{"formula": "SrLaAu3", "sg": "Cmcm", "case": "(101) surface", "xc": "DFT-PBEsol", "surface energy γ [J/m2]": 0.76}
{"formula": "Ca2RhCu3", "sg": "Cm", "xc": "DFT-r2SCAN", "theoretical energy band gap [eV]": 0.00}
{"formula": "Sr2CrOsO6", "sg": "R-3", "xc": "DFT-r2SCAN", "mass density [g/cm^3]": 7.19, "decomposition energy ΔEd (compound minus competing phases) [meV atom⁻¹]": -76, "cohesive energy [eV per atom]": 5.65}
{"formula": "Fe2P2O7 (iron(II) diphosphate)", "sg": "P-1", "xc": "PBEsol+DMFT at 600 K", "share of the density of states projected onto magnetic ions at the poorer edge of that gap [%]": 85}
{"formula": "Tm3Mn3Ga2Si", "sg": "P-62m", "xc": "DFT-r2SCAN", "G [GPa]": 60, "Young's modulus [GPa]": 145}
{"formula": "K2MgF4", "sg": "I4/mmm", "xc": "DFT-r2SCAN", "compression modulus [GPa]": 53}
{"formula": "CuCdVO4", "sg": "Cmcm", "xc": "DFT-r2SCAN", "mass density [g/cm^3]": 5.53, "decomposition energy ΔEd (compound minus competing phases) [meV atom⁻¹]": 27, "cohesive energy [eV per atom]": 4.79}
{"formula": "GdScO3 (gadolinium scandium oxide)", "sg": "Pnma", "case": "(021) slab", "xc": "DFT-r2SCAN", "surface energy γ [J/m2]": 1.62}
{"formula": "Sr2YNbO6 (strontium yttrium niobate)", "sg": "P2_1/c", "xc": "DFT-r2SCAN", "net magnetic moment μ [μB/atom]": 0.00}
{"formula": "Co2Si (dicobalt silicide)", "sg": "Pnma", "lab value": "formation enthalpy -115 kJ/mol (298 K)", "xc": "revTPSS", "E_f [eV per atom]": -0.54}
{"formula": "Fe5Co", "sg": "Cmmm", "case": "(151) surface", "xc": "DFT-r2SCAN", "surface energy γ [J/m2]": 2.75}
{"formula": "MnTi2S6", "sg": "P-3m1", "xc": "DFT-HSE06", "remark": "the magnetic order is undecided", "largest site-resolved magnetic moment [Bohr magnetons]": 3.34, "μ_0M_s [T]": 0.00}
{"formula": "chalcopyrite MgSnP2", "xc": "a fit to the RPA's screening (on r²SCAN's bands)", "screening wavenumber [Å⁻¹]": 1.16}
{"formula": "beta′-Mg9Si5", "xc": "DFT-r2SCAN", "G [GPa]": 43, "Young's modulus [GPa]": 104}
{"formula": "Mn5Co6Ge", "sg": "P-3m1", "case": "(10-13) slab", "xc": "DFT-r2SCAN", "surface energy γ [J/m2]": 2.27}
{"formula": "Ca4Fe9O17", "sg": "C2", "xc": "DFT-r2SCAN", "theoretical energy band gap [eV]": 0.00}
{"formula": "CaLa3H8", "sg": "Pm-3m", "case": "(110) surface", "xc": "DFT-r2SCAN", "surface energy γ [J/m2]": 0.84}
{"formula": "Zr2FeCo3", "sg": "R-3m", "xc": "PBEsol+DMFT at 600 K with a fixed double counting, paramagnetic", "DMFT-calculated electronic gap of the paramagnet [eV]": 0.0, "effective mass enhancement from dynamical mean-field theory": 1.99, "coefficient of the T-linear electronic heat capacity per formula unit in DMFT [mJ/(mol K²)]": 46.4, "largest single-axis instantaneous local moment from dynamical mean-field theory [Bohr magnetons]": 2.12, "largest long-lived local moment along one axis in paramagnetic DMFT [Bohr magnetons]": 1.30}
{"formula": "BaB2S4", "sg": "Cc", "xc": "AFQMC on cohesion (against r²SCAN+rVV10)", "change in cohesive energy on going from DFT to auxiliary-field QMC [eV per atom]": -0.14}
{"formula": "wadeite-type K2HfSi3O9", "xc": "DFT-r2SCAN", "r2SCAN electronic dielectric constant": 2.67}
{"formula": "CsTa(PO4)2", "sg": "P-3", "case": "(0001) slab", "xc": "r²SCAN+rVV10", "remark": "may be polar", "surface energy γ [J/m2]": 1.22}
{"formula": "BaP3", "sg": "C2/m", "xc": "AFQMC on cohesion (with the RPA's size correction)", "AFQMC cohesive energy [eV per atom]": 3.91, "relative correlation contribution to the cohesive energy [%]": 51}
{"formula": "InAl2N3", "sg": "Cmc21", "xc": "DFT-r2SCAN", "compression modulus [GPa]": 186}
{"formula": "CsSb5Te8", "sg": "C2/m", "xc": "diffusion Monte Carlo on cohesion (with LDA's fixed nodes, against r²SCAN+rVV10)", "ΔE_coh (DMC − DFT) [eV per atom]": -0.13}
{"formula": "Mg2TeSe", "sg": "R3m", "case": "(11-20) slab", "xc": "DFT-r2SCAN", "surface energy γ [J/m2]": 0.40}
{"formula": "Zr4IrGa", "sg": "P4/mcc", "xc": "DFT-r2SCAN", "remark": "the magnetic order is undecided", "largest site-resolved magnetic moment [Bohr magnetons]": 0.17, "μ_0M_s [T]": 0.00, "unsigned degree of spin polarisation at EF [%]": 0.00, "energy gain of the FM state over the most stable alternative spin configuration [meV per magnetic atom]": -3}
{"formula": "SmFe2H6", "sg": "P6/mmm", "xc": "DFT-r2SCAN", "mass density [g/cm^3]": 6.08, "decomposition energy ΔEd (compound minus competing phases) [meV atom⁻¹]": -11, "density of states at the Fermi level [per eV per atom]": 0.12}
{"formula": "MnFeCo2", "sg": "Fm-3m", "case": "(210) surface", "xc": "DFT-r2SCAN", "surface energy γ [J/m2]": 2.68}
{"formula": "HfZrO4", "sg": "I41md", "case": "no spin", "xc": "DFT-r2SCAN", "V/N [Å3/atom]": 12.7}
{"formula": "Na4Al3Si3O12(OCN)", "sg": "Ccc2", "xc": "DFT-HSE06", "theoretical minimum vertical gap between the valence and conduction bands [eV]": 6.03}
{"formula": "CdCr2Se3S", "sg": "Imm2", "xc": "DFT-r2SCAN", "V/N [Å3/atom]": 21.7}
{"formula": "defect chalcopyrite manganese selenogallate", "xc": "r²SCAN+rVV10", "mass density [g/cm^3]": 4.91, "decomposition energy ΔEd (compound minus competing phases) [meV atom⁻¹]": -10, "cohesive energy [eV per atom]": 3.68}